Simulation summary

Mg3Ga (P-6m2), (11-20) surface, 9.5 Å film
functional: HISS
remark: doubtful
average DOS within approximately ±0.2 eV of the Fermi level: 0.348 states/eV per atom

FeCo2PdB4 (P-1, #2)
functional: hybrid DFT (HSE06)
calculated electronic band gap: 0.00 eV